Computed values

tetragonal Ta2RuSi [P42/n, tetragonal], (120)-oriented surface by r²SCAN => surface energy 2.52 J m⁻²
rhombohedral tellurium trioxide (TeO3) [R-3c, rhombohedral], (0001)-oriented surface by r²SCAN (remark: may be polar) => surface energy 2.98 J m⁻²
Pt3AlO2 [P-3m1], (01-13) surface by r²SCAN => surface energy 1.64 J m⁻²
monoclinic Nb2VS9 [P21/m, monoclinic], (101)-oriented surface by r²SCAN+D4 => surface energy 0.32 J m⁻²
PdTiO4 [Cmmm], (100) surface by r²SCAN => surface energy 1.20 J m⁻²
trigonal MnBi2 [P-3m1, trigonal], (10-13)-oriented surface by r²SCAN+rVV10 => surface energy 0.39 J m⁻²
monoclinic Hg2S2O7 [P2, monoclinic], (011)-oriented surface by r²SCAN => surface energy 0.10 J m⁻²
tetragonal Cu2ScAlCr8S16 [P-4m2, tetragonal], (110)-oriented surface by r²SCAN (remark: may be polar) => surface energy 0.67 J m⁻²
orthorhombic Nb2V4InSn [Pmmn, orthorhombic], (010)-oriented surface by r²SCAN => surface energy 1.91 J m⁻²
hexagonal Mn3SiB [P-6m2, hexagonal], (11-22)-oriented surface by r²SCAN => surface energy 1.80 J m⁻²
cubic MoMn [Pm-3m, cubic], (100)-oriented surface by r²SCAN => surface energy 2.26 J m⁻²
orthorhombic MnCo2B [Immm, orthorhombic], (012)-oriented surface by r²SCAN (remark: perhaps lowered by a distortion) => surface energy 1.52 J m⁻²
tetragonal Mo3N20 [I41/amd, tetragonal], (101)-oriented surface by r²SCAN => surface energy 0.17 J m⁻²
BeCN2 [Pna21], (100) surface by r²SCAN => surface energy 1.49 J m⁻²
MgPo [Fm-3m], (100) surface by r²SCAN => surface energy 0.24 J m⁻²
monoclinic Zr5P10O28F14 [C2/m, monoclinic], (100)-oriented surface by r²SCAN+rVV10 => surface energy 0.09 J m⁻²
tetragonal Mn4Rh2Cu2N [I4/mmm, tetragonal], (001)-oriented surface by r²SCAN => surface energy 1.59 J m⁻²
triclinic La3Mg4Sb5O21 [P1, triclinic], (120)-oriented surface by r²SCAN => surface energy 1.36 J m⁻²
orthorhombic ZnZrN2 [Pna21, orthorhombic], (010)-oriented surface by r²SCAN => surface energy 1.63 J m⁻²
monoclinic MgBe2H6 [C2/c, monoclinic], (11-1)-oriented surface by r²SCAN => surface energy 0.27 J m⁻²
CsMoO3F [P-421m], (111) surface by GGA-PBEsol => surface energy 0.32 J m⁻²
tetragonal MoFe3Al6Si2 [P4/nmm, tetragonal], (110)-oriented surface by GGA-PBEsol => surface energy 1.90 J m⁻²
tetragonal NiPd2Ag [P4/mmm, tetragonal], (101)-oriented surface by r²SCAN => surface energy 1.50 J m⁻²
trigonal arsenic telluride (As2Te3) [P31, trigonal], (0001)-oriented surface by r²SCAN+rVV10 => surface energy 0.23 J m⁻²